DFT results

L11 NiCu, external pressure of 3 GPa by GGA-PBEsol → cell length a 2.460 Å, cell length c 12.13 Å, mass density 9.573 g/cm3, mean NN distance 2.460 Å, shortest Cu–neighbor distance in the first coordination shell 2.460 Å, largest Cu–ligand distance in the first coordination shell 2.471 Å
MgCaCl<sub>4</sub> (magnesium calcium chloride), two-dimensional crystal by HSE06 → theoretical band gap 7.2 eV
Cd<sub>2</sub>TeSe in P-4m2, -3% (001) biaxial strain by CHGNet 0.3.0 (machine-learned potential) → mean atomic volume 33 Å^3/atom
Ga<sub>3</sub>B<sub>3</sub>N<sub>5</sub>P in P3m1 by SevenNet-l3i5 (machine-learned potential) (remark: doubtful: it includes the strain energy of another functional's geometry) → formation energy -0.4 eV/atom
MoNiSi<sub>2</sub> (molybdenum nickel silicide) in P4/mmm by MACE-MPA-0 (machine-learned potential) (remark: without LO-TO splitting) → highest optical phonon frequency at Γ 286 cm-1
zinc-blende GaN in F-43m, at 8 GPa by GGA-PBEsol → cell length a 4.438 Å, mass density 6.361 g/cm3, mean NN distance 1.922 Å, shortest Ga–neighbor distance in the first coordination shell 1.922 Å, largest Ga–ligand distance in the first coordination shell 1.922 Å, relative volume variation -3.821 %; vs experiment: GaN (zincblende, F-43m) at ambient pressure: density 6.095 g/cm³; GaN (β, F-43m) at ambient pressure: a = 4.52 Å
FePb<sub>2</sub>TaO<sub>6</sub> (iron lead tantalum oxide) in Fm-3m by HSE03 (remark: not the ground state) → theoretical band gap 2.5 eV
Zn<sub>3</sub>Al<sub>2</sub>Ge<sub>3</sub>N<sub>8</sub> in Cmm2, +2.25% (001) biaxial strain by GGA-PBEsol → mean atomic volume 11 Å^3/atom
MgCdZn<sub>2</sub>Se<sub>4</sub> (magnesium cadmium zinc selenide) in Cm by GGA-PBEsol → mean atomic volume 25 Å^3/atom
SnSO<sub>5</sub> in Pnma by GGA-PBE (remark: doubtful) → harmonic mean of the directional hole effective masses 1.295 m_0
strontium hexaboride (SrB<sub>6</sub>) in Pm-3m, -1.6% [110] uniaxial strain by PET-OMAD-S (machine-learned potential) → energy difference ΔE with respect to the unstrained lattice 2.104 meV/atom, tension-positive uniaxial stress -3.974 GPa
Al<sub>2</sub>PAs in R3m by GGA-PBEsol (remark: without LO-TO splitting) → highest optical phonon frequency at Γ 417 cm-1
Ti<sub>8</sub>Si<sub>5</sub>Ge<sub>3</sub> in P2/m, +2% [001] uniaxial strain by PET-OMAD-S (machine-learned potential) → mean atomic volume 15 Å^3/atom
HfTiSi<sub>4</sub> (hafnium titanium silicide) in Amm2, +1.2% [100] uniaxial strain by GGA-PBEsol → D(E) averaged from about 0.2 eV below to about 0.2 eV above E<sub>F</sub> 0.234 states/eV per atom, energy difference ΔE with respect to the unstrained lattice 1.577 meV/atom, tension-positive uniaxial stress 3.036 GPa
zinc gallium telluride (ZnGa<sub>2</sub>Te<sub>4</sub>) in C2 by PET-OMat-S (machine-learned potential) → mean atomic volume 32 Å^3/atom
Ni2PClBr2, sheet, +1.5% uniaxial strain in its plane, at right angles to a shortest lattice vector by GGA-PBEsol → D(E) averaged from about 0.2 eV below to about 0.2 eV above E<sub>F</sub> 0.408 states/eV per atom, spin polarization around the Fermi energy 1.64 %, maximum local spin moment 0.753 Bohr magnetons, 2D uniaxial stress σ (positive in tension) 0.846 N/m